{"compound": "baddeleyite (zirconium oxide)", "system": "complex of a C-for-O substitution and a Mg-for-Zr substitution (C_O–Mg_Zr), charge +1, spin 1/2, on the O site with 3 Zr at a mean 2.09 Å, about C1 symmetry, nucleus: O with 1 C at 1.36 Å and 2 Zr at 2.11 to 2.43 Å, 1.36 Å from the atom with the most spin", "method": "DD-PBE0 on HSE06 geometries", "remark": "this charge is never the stable one", "isotropic hyperfine interaction with the oxygen-17 nucleus [MHz]": -22.0, "electron–nuclear dipolar coupling constant T for ¹⁷O (A∥ = A_iso + 2T) [MHz]": -18.2, "¹⁷O NQCC [MHz]": -7.47, "atomic spin population (Voronoi partitioning) [electrons]": 0.105}
{"compound": "beta-Ga2O3", "space_group": "C2/m", "system": "C on O's site, charge -1, spin 1/2, on the O site with 3 Ga at a mean 1.87 Å, about Cs symmetry, nucleus: O with 3 Ga at 1.87 to 1.94 Å, 3.06 Å from the atom with the most spin, mean of 2 alike", "method": "DFT-HSE06", "isotropic hyperfine interaction with the oxygen-17 nucleus [MHz]": -7.18, "electron–nuclear dipolar coupling constant T for ¹⁷O (A∥ = A_iso + 2T) [MHz]": -2.25, "¹⁷O NQCC [MHz]": 4.97, "quadrupole asymmetry parameter": 0.19, "atomic spin population (Voronoi partitioning) [electrons]": 0.012, "N_s↑ − N_s↓ in the atom's PAW sphere [electrons]": 0.001}
{"compound": "α-aluminium oxide", "system": "complex of a La-for-Al substitution and an Y-for-Al substitution (La_Al–Y_Al), charge +1, spin 1/2, about C1 symmetry, nucleus: O with 2 Al at 1.88 to 1.95 Å, 1 O at 2.12 Å, 1 La at 2.20 Å and 1 Y at 2.26 Å, 2.12 Å from the atom with the most spin", "method": "DD-PBE0 on HSE06 geometries", "isotropic hyperfine interaction with the oxygen-17 nucleus [MHz]": -82.4, "electron–nuclear dipolar coupling constant T for ¹⁷O (A∥ = A_iso + 2T) [MHz]": -71.6, "¹⁷O NQCC [MHz]": -6.94, "atomic spin population (Voronoi partitioning) [electrons]": 0.421}
{"compound": "HfZrO4 (hafnium zirconate)", "space_group": "Pc", "system": "complex of an Al-for-Zr substitution and a C-for-O substitution (Al_Zr–C_O), polar orthorhombic phase, Hf and Zr in alternate (001) planes, charge 0, spin 1/2, on the O site with 1 Hf and 2 Zr at a mean 2.11 Å, about C1 symmetry, nucleus: O with 2 Hf at 2.03 to 2.14 Å and 1 Zr at 2.09 Å, 2.73 Å from the atom with the most spin", "method": "DFT-HSE06", "isotropic hyperfine interaction with the oxygen-17 nucleus [MHz]": -10.5, "electron–nuclear dipolar coupling constant T for ¹⁷O (A∥ = A_iso + 2T) [MHz]": -4.09, "¹⁷O NQCC [MHz]": 1.47, "quadrupole asymmetry parameter": 0.30, "atomic spin population (Voronoi partitioning) [electrons]": 0.027, "N_s↑ − N_s↓ in the atom's PAW sphere [electrons]": 0.001}
{"compound": "HfSiO4 (hafnium orthosilicate)", "space_group": "I4_1/amd", "system": "Cu-for-Hf substitution (Cu_Hf), charge +1, spin 2, about C1 symmetry, nucleus: O with 1 Si at 1.63 Å, 1 Cu at 1.97 Å and 1 Hf at 2.28 Å, 1.97 Å from the atom with the most spin", "method": "r²SCAN on HSE06 geometries", "remark": "a lower, rearranged state exists; in a test radical the isotropic part was over 25% off the all-electron value", "isotropic hyperfine interaction with the oxygen-17 nucleus [MHz]": -18.2, "electron–nuclear dipolar coupling constant T for ¹⁷O (A∥ = A_iso + 2T) [MHz]": -5.38}
{"compound": "monoclinic hafnium dioxide", "system": "complex of a Ba-for-Hf substitution and H in an interstitial position (Ba_Hf–H_i), charge 0, spin 1/2, about C1 symmetry, nucleus: O with 3 Hf at 2.05 to 2.12 Å, 2.65 Å from the atom with the most spin", "method": "DFT-HSE06", "remark": "this charge is never the stable one", "isotropic hyperfine interaction with the oxygen-17 nucleus [MHz]": -6.60, "electron–nuclear dipolar coupling constant T for ¹⁷O (A∥ = A_iso + 2T) [MHz]": -4.31, "¹⁷O NQCC [MHz]": -0.72, "quadrupole asymmetry parameter": 0.79, "atomic spin population (Voronoi partitioning) [electrons]": 0.024, "N_s↑ − N_s↓ in the atom's PAW sphere [electrons]": 0.001}
{"compound": "tetragonal SrTiO3", "space_group": "I4/mcm", "system": "Ir on Ti's site, charge +1, spin 1, about C1 symmetry, nucleus: O with 1 Ti at 1.94 Å, 1 Ir at 1.98 Å and 2 Sr at 2.72 to 2.74 Å, 1.98 Å from the atom with the most spin", "method": "DFT-HSE06", "remark": "some of the distortion may be the host's own", "isotropic hyperfine interaction with the oxygen-17 nucleus [MHz]": -0.75, "electron–nuclear dipolar coupling constant T for ¹⁷O (A∥ = A_iso + 2T) [MHz]": -3.81, "¹⁷O NQCC [MHz]": -5.53, "quadrupole asymmetry parameter": 0.23, "atomic spin population (Voronoi partitioning) [electrons]": 0.043, "p-orbital spin population in the atom's PAW sphere [electrons]": 0.028}
{"compound": "quartz (silicon dioxide)", "space_group": "P3_221", "system": "complex of a N-for-O substitution and Na in an interstitial position (N_O–Na_i), charge -1, spin 1/2, about C1 symmetry, nucleus: O with 2 Si at 1.63 Å, 4.08 Å from the atom with the most spin", "method": "DFT-HSE06", "remark": "this charge is never the stable one", "isotropic hyperfine interaction with the oxygen-17 nucleus [MHz]": -11.1, "electron–nuclear dipolar coupling constant T for ¹⁷O (A∥ = A_iso + 2T) [MHz]": -0.79, "¹⁷O NQCC [MHz]": -5.41, "quadrupole asymmetry parameter": 0.31, "atomic spin population (Voronoi partitioning) [electrons]": 0.019, "N_s↑ − N_s↓ in the atom's PAW sphere [electrons]": 0.001}